| Crystal | Space group | Method | Remark | Result |
|---|---|---|---|---|
| SrMgSb | I4/mmm | GGA-PBEsol | without LO-TO splitting | highest Γ-point phonon frequency 226 1/cm |
| BaCdCuAs2 | I-4m2 | HSE | - | heat of formation -0.59 eV per atom |
| In5Al2GaN8 | Cm | r2SCAN+rVV10 | - | excess enthalpy over a mechanical mixture of Cm In5Al3N8 and Cm In5Ga3N8 0.738 meV/atom |
| Sc6In4GaSn | I4/mmm | PET-MAD-S 1.6 (machine-learned potential) | - | Hill shear modulus 36.74 GPa; Hill-averaged Young's modulus 91.62 GPa; highest Gamma-point phonon wavenumber of the calculated cell 241.7 1/cm; excess enthalpy over a mechanical mixture of P4/mmm Sc3In2Ga and P4/mmm Sc3In2Sn -0.550 meV/atom; VRH Poisson's ratio 0.247; polycrystalline longitudinal sound velocity 4.314 km s⁻¹ |